Computed values

crystal & space group & system & functional & remark & result \\
\hline
AlB3P3As & Pm & point defect Se_{As}, 1 in 8 & GFN1-xTB (tight binding) & - & calculated widest band gap in the vicinity of the Fermi level 0.423 eV; calculated highest occupied to lowest unoccupied eigenvalue gap 0.000 eV \\
(101)-oriented WAl surface & P4/nmm & 11.3 Å film & SOGGA & - & WF 4.0 eV \\
indium bismuthide (InBi) & P4/nmm & point defect Sn_{Bi}, 1 in 16 & HSEsol & - & density of states N(E) averaged over approximately EF ± 0.4 eV 0.275 states/eV per atom \\
(010)-oriented Ti3MoCo2Si3 surface & Amm2 & 21.5 Å film & optPBE-vdW & - & density of states N(E) averaged over approximately EF ± 0.2 eV 0.696 states/eV per atom \\
Nb2SiSSe & P3m1 & - & LDA & - & density of states N(E) averaged over approximately EF ± 0.4 eV 0.456 states/eV per atom \\
LaIrGeN & - & (100) surface slab, about 10 Å thick (on the ordered crystal's own axes), with Ru for the outermost Ir & GGA-PBEsol & - & WF 3.6 eV \\
Ba2VSe4 & P21/m & - & GGA-PBEsol & - & density of states N(E) averaged over approximately EF ± 0.4 eV 0.415 states/eV per atom; spin polarization ratio near the Fermi energy 91.89 %; largest atomic spin magnetic moment 0.966 μB \\
B2 IrAl & Pm-3m & Au substituting for Ir, 1 in 16 & SevenNet-l3i5 (machine-learned potential) & - & ΔE_sub 1.7 eV \\
(100)-oriented Sc5GeSe5 surface & C2/m & 17.1 Å film & PET-OMat-S (machine-learned potential) & - & surface energy per unit area 1.1 J m⁻² \\
Sr2MgSb2 & Cmc21 & - & GGA-PBEsol & - & softest optical mode frequency at q = 0 (negative if unstable) 58.72 cm-1 \\
Ni2Au3CuSn6 & P-3m1 & neutral point defect Cu_{Sn} (site 2 of 3), 36-atom cell, from the pure elements & HSE06 & doubtful: it includes the strain energy of another functional's geometry & E_f 1.2 eV \\
La2FeGe4 & Amm2 & - & r²SCAN & doubtful & V/N 22 Å³ per atom \\
(110)-oriented MgNiN surface & P4/mmm & 13.2 Å film & HSE06 & doubtful: it includes the strain energy of another functional's geometry & surface energy per unit area 0.8 J m⁻² \\
Ba4Ag3Ga & Pmm2 & neutral point defect Vac_{Ag} (site 1 of 3), 32-atom cell & r²SCAN & - & density of states N(E) averaged over approximately EF ± 0.4 eV 0.813 states/eV per atom \\
YZrAs & P4/nmm & point defect Bi_{As}, 1 in 8 & r²SCAN & - & ΔE_sub 1.6 eV \\
In3Al2N3P2 & Cm & point defect Zn_{In} (site 2 of 3), 1 in 9 & SG4 & doubtful: it includes the strain energy of another functional's geometry & ΔE_sub 0.0 eV \\
TiWO5 & Cm & (010) surface, 5.7 Å film & HSE06 & - & electron affinity χ 4.9 eV \\
(100)-oriented Sn2HgBi2 surface & P4/mbm & 12.9 Å film & HSEsol+SOC & doubtful & WF 4.1 eV \\
Mg4Ir2GeSi & P-6m2 & point defect As_{Ge}, 1 in 4 & r2SCAN+SOC & - & ΔE_sub -0.1 eV \\
CaRhIn4 & Pmma & point defect Zn_{In} (next to 2 Ca, 8 In and 2 Rh), 1 in 16 & r²SCAN & - & density of states N(E) averaged over approximately EF ± 0.4 eV 0.295 states/eV per atom \\
Mg2Zn3Se2Te3 & Cm & point defect Al_{Zn} (site 1 of 3), 1 in 9 & PBEsol+D3(BJ) & - & calculated widest band gap in the vicinity of the Fermi level 0.840 eV; calculated highest occupied to lowest unoccupied eigenvalue gap 0.000 eV \\
YRh2Sn & I4/mmm & - & LDA & doubtful: it includes the strain energy of another functional's geometry & ΔHf -0.8 eV per atom \\
(110)-oriented Pb3SnSe4 surface & P4/mmm & 9.1 Å film & HSE06 & doubtful & surface energy per unit area 0.2 J m⁻² \\
Cd2PbGeP4 & I-4 & - & MS2 & - & ΔHf 0.1 eV per atom \\